First-principles data

According to PBE, YScPt2Bi2 (space group P-4m2) (remark: doubtful: it includes the strain energy of another functional's geometry) has an energy of mixing ΔE_mix (reference states: YPtBi and ScPtBi, both in space group F-43m) of 8.254 meV/atom.